Simulation summary

PBEsol ΔSCF on r²SCAN geometries gives a Si atom (bonded to 4 O at 1.60 to 1.68 Å; 3.3 Å into the amorphous SiO2 from the electrode's outer plane) in a stack of TiN(001)/a-SiO2/TiN(001) MIM structure with 1.7 added oxygen atoms per nm² (remark: atoms' shifts narrowly missed their lab check; one small model of the interface; the shift's zero is unsure by a few tenths of an eV; the frozen core made Si's shifts 12% too large in test molecules) a Si 2p BE shift (reference: mean peak position in amorphous SiO2, 3–5.5 Å from the metal) of 0.35 eV, an initial-state Si 2p binding-energy shift, referenced to the average in the a-SiO2 at 3–5.5 Å from the metal of 0.37 eV and a final-state contribution to the Si 2p core-level shift relative to the mean line in amorphous SiO2 3 to 5.5 Å from the metal of -0.02 eV.
LAK ΔSCF on r²SCAN geometries predicts that a Si atom (bonded to 4 O at 1.59 to 1.65 Å; 4.1 Å into the amorphous SiO2 from the electrode's outer plane) in a stack of amorphous layers of HfO2 and SiO2 between TiN(001) contacts with 1.7 × 10¹⁴ cm⁻² of additional oxygen (remark: atoms' shifts narrowly missed their lab check; one small model of the interface; the shift's zero is unsure by a few tenths of an eV; the frozen core made Si's shifts 12% too large in test molecules) has a Si 2p BE shift (reference: mean peak position in amorphous SiO2, 3–5.5 Å from the metal) of 0.58 eV.
HSE06 ΔSCF gives a Si atom (bonded to 4 O at 1.59 to 1.63 Å; 2.4 Å into the amorphous SiO2 from the Si/SiO2 interface at the channel's upper face) in a stack of HfO2/SiO2 on Si(110) (remark: atoms' shifts narrowly missed their lab check; one small model of the interface; the frozen core made Si's shifts 12% too large in test molecules; includes this model's interface dipole) a Si 2p binding energy shift relative to the average inside the Si layer of 3.65 eV.
r²SCAN ΔSCF on HSE06 geometries predicts that a Si atom (bonded to 3 O at 1.58 to 1.76 Å and 1 C at 1.85 Å; 3.3 Å from the defect's centre; 0.8 Å into the amorphous SiO2 from the interface) at interstitial C (charge +2; 0.7 Å into the amorphous SiO2 from the interface) in a stack of SiO2 on 4H-SiC(11-20) (remark: atoms' shifts narrowly missed their lab check; one small model of the interface; atoms move off their sites; the frozen core made Si's shifts 12% too large in test molecules; includes this model's interface dipole) has a ΔBE(Si 2p) vs. the interior average of defect-free 4H-SiC of 3.38 eV.
PBEsol ΔSCF on r²SCAN geometries predicts that a Zn-for-Si substitution (ZnSi) in 4H-silicon carbide (4H polytype, charge -2, on the Si site with 4 C at 1.89 to 1.90 Å, atom: Si with 4 C at 1.82 to 1.91 Å, 3.1 Å from the defect) (remark: such values missed their lab check; the frozen core may make Si's shifts 10 to 20% too large) has a silicon 2p core-electron binding energy minus its value at the same site in the defect-free lattice of -0.97 eV and a ΔE_B(Si 2p) relative to the perfect-crystal Si site average of -0.94 eV.
PBEsol ΔSCF on HSE06 geometries predicts that a Si atom (bonded to 1 H at 1.45 Å and 3 O at 1.62 to 1.64 Å; 3.5 Å into the amorphous SiO2 from the interface) in a stack of SiO2 film on the Si(110) substrate in model 2 (remark: atoms' shifts narrowly missed their lab check; one small model of the interface; the frozen core made Si's shifts 12% too large in test molecules; includes this model's interface dipole) has a Si 2p binding energy shift relative to the average inside the Si layer of 3.03 eV, an initial-state component of the Si 2p chemical shift from the mean peak position inside the silicon of 0.94 eV and a final-state screening component of the Si 2p XPS shift from the mean line in the bulk-like region of the Si of 2.09 eV.
PBEsol ΔSCF on r²SCAN geometries predicts that a N-for-O substitution neighboring a Si-for-Zr substitution (NO–SiZr) in m-zirconia (charge +3, on the O site with 3 Zr at 2.05 to 2.16 Å, atom: Si with 4 O at 1.71 to 1.80 Å and 1 N at 1.82 Å, part of the defect) (remark: such values missed their lab check; the frozen core may make Si's shifts 10 to 20% too large) has a Si 2p binding energy minus that of silicon substituting for zirconium in charge state 0 of 0.58 eV.
r²SCAN ΔSCF on HSE06 geometries gives a Si atom (bonded to 4 Si at 2.34 to 2.35 Å; 2.6 Å from the defect's centre; 6.5 Å into the Si0.75Ge0.25 from the interface) at interstitial H (charge -1; 8.5 Å into the Si0.75Ge0.25 from the interface) in a stack of SiO2 on Si0.75Ge0.25(110) strained to Si (remark: atoms' shifts narrowly missed their lab check; one small model of the interface; the frozen core made Si's shifts 12% too large in test molecules) an E_B(Si 2p, with defect) − E_B(Si 2p, same atom without defect) of -0.57 eV.